{"compound": "tin substituted for indium near the interface of amorphous Al2O3 with the (001) face of bixbyite In2O3", "system": "0.9 Å into the bixbyite In2O3 from interface 1", "method": "HISS", "remark": "one site in one model; shallow levels aren't counted", "thermodynamically stable charge state for all Fermi levels in the gap of bixbyite In2O3 [e]": 1}